Computed values

La2PTe (R-3m)
functional: r2SCAN+rVV10
reflectance (λ = 450 nm): 27 %
reflectance (λ = 550 nm): 27 %
reflectance (λ = 633 nm): 20 %
reflectance (λ = 650 nm): 18 %